Crystal & System & Functional & Remark & Result \\
\hline
interstitial C at the coincidence interface of tetragonal MoSi2(110) with β-Si3N4(0001) & one solute atom per 0.53 nm², matched at 3:1 surface cells, rotated by 29.9°, Si3N4 strained by 3.1% and 2.8% & r²SCAN & this method missed its lab check; an idealized interface, with no sites tried inside the Si3N4; the fracture surfaces are metastable & Rice-Wang strengthening energy per solute atom (positive = strengthening, negative = embrittling), solute remaining on the MoSi2 surface 0.95 eV; ΔW_sep (solute on the MoSi2 fracture surface) 0.29 J/m² \\
S at the Σ5 (001) twist GB in bcc Mo & area per solute atom of 0.99 nm² & PBEsol & only its sign in r2SCAN was checked against measurements & Rice-Wang ΔW_sep per solute, no solute migration to a better surface site after cleavage (< 0 embrittling) -2.19 eV \\